transition-state theory on ωB97M-V//r2SCAN+rVV10 with a CCSD(T) cluster correction run on otherwise hydrogen-terminated Si(001) 2x1 surface, reaction CH3* + H* → CH4(g) (recombinative desorption) at the two atoms of one dimer (Ge-CH3 and Ge-H), 2.36 nm² surface cell (remark: r2SCAN+rVV10 missed its lab check on barriers) finished: base-10 logarithm of the barrier-crossing rate constant in s⁻¹ at 400 °C = -6.6, base-10 logarithm of the barrier-crossing rate constant in s⁻¹ at 600 °C = -2.0, base-10 logarithm of the barrier-crossing rate constant in s⁻¹ at 800 °C = 1.0, base-10 logarithm of the barrier-crossing rate constant in s⁻¹ at 1000 °C = 2.9
rev-vdW-DF2 run on O migration toward the interior of Al3Sc at its Al/Sc-terminated (111) facet, O coverage 4.6 nm⁻² (4 per cell), least strongly bound atom, lowest-energy subsurface site at depth ≤ 2.15 Å → lowest-energy site at depth 2.15–4.3 Å, others stay on the surface (remark: not checked against measurements; a lower route may have been missed) finished: overall barrier height excluding zero-point energy = 1.10 eV, ΔE_ZPE (transition state minus initial state) = -0.02 eV, pre-exp. factor (300 °C) = 7e+12 s⁻¹
rev-vdW-DF2//r2SCAN+rVV10 run on Ru (0001), bare, methoxo(methyl)bis(methylcyclopentadienyl)hafnium adsorbed on a full inhibitor layer of butylphosphonic acid (bound by BuPO3H2 → PC4H10O3* + ½ H2; 5.7 per nm²), 1.57 nm² supercell (remark: not checked against measurements; the reference layer relaxed to a lower form) finished: energy of molecular adsorption, with negative values meaning bound = -0.59 eV
a collision-limit estimate on ωB97M(2)//PBE0-D3(BJ) run on gas-phase reaction MoF5(OEt) → MoF5 + OEt (remark: not checked against measurements) finished: log10(k∞,max/s⁻¹) at 200 °C = -10.5, log10(k∞,max/s⁻¹) at 300 °C = -5.1, log10(k∞,max/s⁻¹) at 400 °C = -1.4
RPBE run on O at the Σ3 (111)[1-10] symmetric tilt grain boundary in fcc Rh, one solute atom per 0.75 nm² (remark: only its sign in r2SCAN was checked against measurements) finished: Rice-Wang change in work of separation per solute atom, solute at its most stable site on either fracture surface (negative if embrittling) = -3.23 eV
B2GP-PLYP-D3(BJ)//ωB97X-D3(BJ) run on the gas-phase dissociative ionization e⁻ + ZrMeF2 → ZrF2 + CH3⁺ + 2 e⁻ (remark: not checked against measurements; a ground state's spin is unsure) finished: 0 K thermochemical threshold energy = 12.97 eV
HSE06 on r2SCAN+rVV10 geometries run on GaN in the flat-layer P6_3/mmc-type hexagonal structure (planarity imposed), 4.17% of cation sites occupied by La, cell and ions relaxed to zero stress, single Ga46La2N48 SQS cell (remark: not checked against measurements) finished: valence band top measured from that of the wurtzite phase, using anion alignment = 0.51 eV, CBM offset from the wurtzite phase with alignment at the anions = -0.08 eV
PBEsol ΔSCF on r2SCAN+rVV10 geometries run on pristine (0001) facet of β-phase Si3N4, O atom (in OH; bonded to H, and to Si of the surface; donating an H bond to N) of reacted acetic acid (split into C2H3O (on N and Si) and OH (on Si)), adsorption density 0.67 nm⁻² (remark: its lab check passed, but had no case like this; the surface is metastable, as it has a lower form; other products may be lower) finished: O 1s core-level binding energy (CLBE, from the surface's pre-adsorption vacuum level, aligned to one measured peak) = 537.38 eV
r2SCAN+SOC run on cubic InMgLi2 (space group Fm-3m) (remark: not checked against measurements) finished: (ħω_p)² = 44.2 eV²
LAK on r2SCAN geometries run on amorphous multicomponent oxide with In, Ga and Zn cations in a mole ratio of 1:4:1, O atom (neighbours Ga at 1.87 Å (which has 4 O), Zn at 2.01 Å (4 O), Ga at 2.26 Å (5 O), In at 2.36 Å (5 O); H at 2.28 Å; 2.28 Å from the defect) at interstitial H (charge 0; as H on metal; nearest metals Zn at 1.7 Å, Zn at 1.8 Å, Ga at 2.9 Å, Ga at 3.0 Å and In at 3.1 Å) (remark: a learned potential made the glass; the structure isn't a minimum in HSE06; this form is never the stable one in HSE06) finished: s-orbital spin population in the atom's PAW sphere = 0.006 electrons, p-orbital spin population in the atom's PAW sphere = 0.141 electrons
transition-state theory on ωB97M-V//r2SCAN+rVV10 run on dried a-SiO2 substrate with strained Si exposed at the surface and free OH at 1.4 groups/nm², reaction SiCl4 → SiCl3* + Cl* (opening one of the surface's Si-O bonds), 1.45 nm² surface unit cell, gas-phase pressure of 10 Pa (remark: r2SCAN+rVV10 missed its lab check on sticking probabilities; one patch of a glass that a learned potential made; the slab has a lower form) finished: Arrhenius activation energy of the surface reaction starting from the adsorbed state at 250 °C = 0.69 eV, log10(k/s⁻¹) from the adsorbed state at 250 °C = 5.1, log10(k_rev/s⁻¹) at 250 °C = -2.1, lg(r_f / s⁻¹) per site, reverse reaction excluded, T = 250 °C = -1.6
optB88-vdW//rev-vdW-DF2 run on SiFI3 on Si-terminated h-MoSi2(10-11) (remark: the same calculation in rev-vdW-DF2 missed its lab check on binding energies) finished: adsorption Gibbs free energy ΔG_ads(T, p) at T = 200 °C and p = 10 Pa, harmonic approximation = 0.54 eV, adsorption Gibbs free energy ΔG_ads(T, p) at T = 300 °C and p = 10 Pa, harmonic approximation = 0.80 eV, adsorption Gibbs free energy ΔG_ads(T, p) at T = 400 °C and p = 10 Pa, harmonic approximation = 1.07 eV